Calculated properties

Within PBEsol on HSE06 geometries, the N_O-N_O associate in InGaZnO4 (P2/m, No. 10) (Ga and Zn ordered in rows, charge +2, spin 1, on the O site with 2 Ga and 2 Zn at a mean 1.99 Å and the O site with 3 In and 1 Zn at a mean 2.12 Å, about C1 symmetry, nucleus: Ga with 4 O at 1.87 to 2.13 Å and 1 N at 2.00 Å, 2.81 Å from the atom with the most spin) (remark: the ground state is unsure; the isotropic part lacks core polarization) is found to have a ⁶⁹Ga isotropic hyperfine coupling of 247 MHz and a Ga-69 dipolar hyperfine constant A_dip (A∥ = A_iso + 2A_dip) of 12.2 MHz. Within optB86b-vdW on r²SCAN geometries, vacancy-mediated migration of indium in TiSi (Pnma, No. 62) (Si-site substitution plus Si vacancy, b < c < a cell convention) (remark: not checked against measurements; activation energies built on it missed their lab check) is found to have a migration energy along [100] of 3.13 eV, an upper-bound activation energy for migration in three dimensions of 3.41 eV and a peak energy of the highest impurity–vacancy exchange step, measured from the most strongly bound impurity–vacancy pair of 2.61 eV. Within PBEsol, a single Ru adatom on a 1-ML pseudomorphic Pd overlayer on Cu(100) (remark: not checked against measurements; the adatom is metastable, as it's lower once it enters or rearranges the surface; the adatom is partly embedded, or the surface buckles under it; probably depends on the cell's size; the added element's arrangement is assumed) is found to have an Ea for exchange with a surface atom of 0.464 eV. Vacancy-mediated migration of gallium in WSi2 (I4/mmm, No. 139) (substitutional on the Si site, paired with V_Si) was studied in r2SCAN (remark: this method missed its lab check; may not be converged with the cell's size), where its Ea for diffusion at constant cv equals 0.88 eV. Within optB88-vdW//rev-vdW-DF2, the reaction ScCp2Cl* → ScCp2* + Cl* on Sc/Si-terminated ScSi(010) (axes c < a < b) (remark: the same calculation in rev-vdW-DF2 missed its lab check) is found to have a transition-state energy relative to the adsorbed reactant of 0.26 eV and an apparent activation energy relative to the gas-phase reactant of -2.32 eV. Within PBEsol on HSE06 geometries, Rh_Ti in tetragonal SrTiO3 (I4/mcm, No. 140) (charge +1, spin 1, about C1 symmetry, nucleus: O with 1 Rh at 1.86 Å, 1 Ti at 2.14 Å and 2 Sr at 2.68 to 2.75 Å, 1.86 Å from the atom with the most spin) (remark: some of the distortion may be the host's own) is found to have an isotropic part of the ¹⁷O hyperfine tensor of -4.31 MHz, a ¹⁷O anisotropic hfi parameter (A∥ − a)/2 of 11.7 MHz, a nuclear quadrupole coupling constant of ¹⁷O of -3.38 MHz and a net spin within the atom's Voronoi cell of 0.308 electrons. Within PBEsol on HSE06 geometries, the N_Ge-In_Ge associate in Ge (at the measured lattice, charge -1, spin 1/2, about C3v symmetry, nucleus: Ge with 4 Ge at 2.44 to 2.50 Å, 2.5 Å from the atom with the most spin, mean of 6 alike) (remark: the cell is far too small for this state; sensitive to the k-mesh) is found to have a net spin within the atom's Voronoi cell of 0.017 electrons. Ta on Zn's site in MgZn7Se8 (F-43m) (an ordered alloy, on the 4b site with 4 Se neighbours at a mean 2.47 Å) was studied in DD-RSH-CAM (remark: spin-orbit coupling matters here, and is left out; less sure for a partly filled d or f shell), where its (3+/2+) defect level above the top of the valence band equals 0.62 eV, its (3+/2+) defect level below the bottom of the conduction band equals 2.58 eV, its (2+/+) defect level above the top of the valence band equals 1.13 eV, its (2+/+) defect level below the bottom of the conduction band equals 2.07 eV, its (+/0) defect level above the top of the valence band equals 2.91 eV and its donor ionization energy (+/0) equals 0.29 eV. Within rev-vdW-DF2//r²SCAN+rVV10, the ligand transfer O* + BF3 → O-BF2* + F*, which hands F to a top Y atom (originally bonded to 5 O) on bare (111) facet of bixbyite-structured Y2O3 (in-plane supercell area: 1.94 nm2) (remark: not checked against measurements; the ligand ends on another atom) is found to have a reaction energy from the separated reactants to the product of -2.69 eV. N_i in theta-Al2O3 (C2/m, No. 12) (most stable configuration on the diffusion path) was studied in HSE06 (remark: not checked against measurements), where its relaxation volume at charge -1, Fermi level at the top of the valence band equals 8.5 Å³ and its relaxation volume in charge state -1 with the Fermi level at the conduction band minimum equals 1.2 Å³. Within optB88-vdW//rev-vdW-DF2, MoCp(CO)2(NO) adsorbed on Mo(110) precovered with 4.6 O per nm² (periodic surface cell of 1.75 square nanometres) (remark: the same calculation in rev-vdW-DF2 missed its lab check on clean surfaces; an adsorbed state may be short-lived; it may split as it lands) is found to have a change in E_ads with respect to the pristine surface (positive = less strongly bound) of 0.14 eV. Within r²SCAN+rVV10 with HSE06 band edges, Ga on Sb's site in stibnite Sb2S3 (Pnma) (on the 4c site with 5 S neighbours at a mean 2.70 Å, in the growth that favours it most, with chemical potentials relative to the elements of -1.25 eV for Ga and 0 eV for Sb) (remark: a lower state may be missing; not checked against measurements) is found to have an E_f(q = -1, EF = E_VBM) of 2.48 eV and an E_f(q = -2, EF = E_VBM) of 3.84 eV. GaMe3 adsorbed on bare Re(0001) (0.95 intact molecules per nm²) was studied in vdW-DF2 (remark: the same calculation in r2SCAN+rVV10 missed its lab check; at best metastable, as a reacted form is lower in r2SCAN+rVV10), where its adsorption energy (negative if bound) equals -0.56 eV. Within ωB97M-V//ωB97X-D3(BJ), gaseous Cr(CO)5(CNMe) (name: pentacarbonyl(methyl isocyanide)chromium) is found to have a Cr 3d contribution to the orbital from which the electron is removed in vertical ionisation of 68 %, an O 2p contribution to the orbital from which the electron is removed in vertical ionisation of 15 %, a C 2p contribution to the orbital from which the electron is removed in vertical ionisation of 11 %, a N 2p contribution to the orbital from which the electron is removed in vertical ionisation of 4 % and a root-mean-square (RMS) radius of the orbital from which the electron is removed in vertical ionization of 1.8 Å. a near-interface Si vacancy, SiO2 on the polar faces of 4H SiC, model no. 3 (d = 0.6 Å into 4H-SiC at interface 1 (Si face (0001) facing SiO2), bonds to 3 C + 1 O) was studied in HISS (remark: one site in one model; one charge is only metastable; includes a wider rearrangement of the stack; the same calculation in HSE06 missed its lab check), where its (-3/-4) charge transition level above the VBM of 4H-SiC equals 4.11 eV. Within r²SCAN + transition-state theory, interstitial H in amorphous In-Ga-Zn oxide (In:Ga:Zn = 3:1:2) (168-atom sample no. 5) (remark: a learned potential made the glass; the activation energy is too high, to judge by measurements) is found to have a log D (base 10, D in cm²/s) for the +1 charge state at 100 °C of -16.2.